Calculated properties

## NaIr2Si2(110) (P4/mbm)
r²SCAN results
adsorption energy of CO by r2SCAN: -2.30 eV

## Mg5Rh2Pd(001) (Immm)
r²SCAN results
adsorption energy of CO by r2SCAN: -0.58 eV